Simulation summary

When the reaction Hf(NEtMe)4 → C12H31HfN4* + H* (by C-H scission; Hf(NEtMe)4 = tetrakis(ethylmethylamido)hafnium) at a full inhibitor layer of butanethiol (bound by BuSH → C4H9* + S* + ½ H2; 2.7 per nm²), less one molecule per cell, on bare tungsten(110) (slab cell with a surface area of 1.48 nm²) is calculated with r²SCAN+rVV10, the reacting C-H distance at the transition state is 1.78 Å, the reacting H-W distance at the transition state is 1.89 Å and the reacting C-W distance at the transition state is 3.00 Å.

When the reaction HfCp(NMe2)3 → C11H22HfN3* + H* (by C-H scission; HfCp(NMe2)3 = (cyclopentadienyl)tris(dimethylamido)hafnium) at a full inhibitor layer of pyridine (bound by pyridine → C5H4N* + ½ H2; 4.7 per nm²), less one molecule per cell, on bare copper(111) (slab cell with a surface area of 1.48 nm²) is calculated with r²SCAN+rVV10, the reacting C-H distance at the transition state is 2.04 Å, the reacting H-Cu distance at the transition state is 1.82 Å and the reacting C-Cu distance at the transition state is 2.99 Å.

When the reaction Ru(tmm)(CO)3 → C7H5O3Ru* + H* (by C-H scission; Ru(tmm)(CO)3 = tricarbonyl(trimethylenemethane)ruthenium) at a full inhibitor layer of butylamine (bound by BuNH2 → C4H10N* + ½ H2; 2.5 per nm²) on bare Ru(0001) (1.57 nm² cell) is calculated with r²SCAN+rVV10 (remark: the inhibitors move aside, over an unknown barrier), the reacting C-H distance at the transition state is 1.57 Å, the reacting H-Ru distance at the transition state is 1.64 Å and the reacting C-Ru distance at the transition state is 2.30 Å.

We ran r²SCAN+rVV10 on the reaction Ru(EtCp)2 → C14H17Ru* + H* (by C-H scission; Ru(EtCp)2 = bis(ethylcyclopentadienyl)ruthenium) at a full inhibitor layer of butanal (bound by butanal → C4H7O* + ½ H2; 5.9 per nm²), less one molecule per cell, on bare molybdenum(110) (slab cell with a surface area of 1.54 nm²) and found that its reacting C-H distance at the transition state is 1.66 Å, its reacting H-Mo distance at the transition state is 2.14 Å and its reacting C-Mo distance at the transition state is 2.35 Å.

We ran r²SCAN+rVV10 on the reaction Ru(EtCp)2 → C14H17Ru* + H* (by C-H scission, on the surface's metal atoms; Ru(EtCp)2 = bis(ethylcyclopentadienyl)ruthenium) at a full inhibitor layer of acetylacetone (enol) (bound by Hacac → C5H7O2* + ½ H2; 3.4 per nm²), less one molecule per cell, on clean TiN(100) (slab cell with a surface area of 1.78 nm²) (remark: its electronic state is in doubt) and found that its reacting C-H distance at the transition state is 2.20 Å, its reacting H-Ti distance at the transition state is 1.80 Å and its reacting C-Ti distance at the transition state is 3.81 Å.